When the LaCuOSe(100)/SrHBr(001) heterojunction is calculated with r2SCAN+rVV10 with HSE06 band edges, the valence band discontinuity ΔEv (positive if higher in the film) is 2.40 eV and the conduction band discontinuity ΔEc (positive if higher in the film) is 0.247 eV. When Pnma ThS2(100) on Fm-3m MgO(100) is calculated with r2SCAN+rVV10 with HSE06 band edges, the valence band discontinuity ΔEv (positive if higher in the film) is -0.412 eV and the conduction band discontinuity ΔEc (positive if higher in the film) is -5.46 eV. We ran r2SCAN+rVV10 with HSE06 band edges on Pm-3m KHgF3(110) on P63/mmc MoTe2(0001) and found that its valence band discontinuity ΔEv (positive if higher in the film) is -1.62 eV and its conduction band discontinuity ΔEc (positive if higher in the film) is -0.666 eV. We ran r2SCAN+rVV10 with HSE06 band edges on the CaMg2Sb2(0001)/CuNbO3(021) heterojunction and found that its valence band discontinuity ΔEv (positive if higher in the film) is 2.00 eV and its conduction band discontinuity ΔEc (positive if higher in the film) is 0.930 eV.